GeSiCSn(100) surface (Pmm2, orthorhombic), 9.0 Å film; r2SCAN meta-GGA; mean nearest-neighbor separation 2.166 Å; slab thickness between the outermost nuclei 8.305 Å; shortest interatomic distance 1.855 Å